First-principles data

Compound, System, Functional, Remark, Result
(111) surface of silicon with one H atop every top-layer Si atom, "etch step H2O2(g) → H2O (near the surface, with no covalent bond to it) + O (on its neighbour Si and the site's own Si), with the surface's Si-Si (the named bond) parted (the first reaction of H2O2 near the Si-Si back bond of (*Si)3SiH), cell area 1.15 nm²", transition-state theory on rev-vdW-DF2//r²SCAN+rVV10, r2SCAN+rVV10 missed its lab check on barriers; a structure isn't fully relaxed; another bond may react more easily, "log10 of the rate per vacant site in s⁻¹ for barrier crossing from the gas phase, 1 Torr and 25 °C -8.5; log10 of the rate per vacant site in s⁻¹ for barrier crossing from the gas phase, 1 Torr and 250 °C -3.8; log10 of the rate per vacant site in s⁻¹ for barrier crossing from the gas phase, 1 Torr and 600 °C -1.1; log10 of the rate constant (s⁻¹) from the adsorbed state at 25 °C -0.9; log10 of the rate constant (s⁻¹) from the adsorbed state at 250 °C 4.6"
α-cristobalite SiO2(101) with 4.9 single silanols per nm², "etch step (*O)SiF3 + HF(g) → *OH + SiF4(g) (HF breaking the last Si-O back bond; once the site has reacted with 2 HF), 1.63 nm² cell", transition-state theory on RPBE//r²SCAN+rVV10, r2SCAN+rVV10 missed its lab check on barriers, "log10 of the rate per vacant site in s⁻¹ for barrier crossing from the gas phase, 1 Torr and 25 °C -16.0; log10 of the rate per vacant site in s⁻¹ for barrier crossing from the gas phase, 1 Torr and 250 °C -8.3; log10 of the rate per vacant site in s⁻¹ for barrier crossing from the gas phase, 1 Torr and 600 °C -4.1; log10 of the rate constant (s⁻¹) from the adsorbed state at 25 °C -11.3; log10 of the rate constant (s⁻¹) from the adsorbed state at 250 °C -1.1; log10 of the rate constant (s⁻¹) from the adsorbed state at 600 °C 4.3"